Computed values

r2SCAN on r2SCAN+rVV10 geometries run on bare β-Si3N4 (0001) surface, Br atom (bonded to H, and to Si of the surface) of intact adsorbed HBr, coverage 0.67 per nm² (remark: the surface is metastable, as it has a lower form; at best metastable, as a reacted form is lower) finished: Bader atomic charge q(Br) in the electronic ground state = -0.07 e, Bader atomic charge q(Br) in the core-hole final state, hole charge counted = 0.37 e, Bader electron gain ΔN of the adsorbate in response to core ionization (overestimates the transferred charge) = 0.29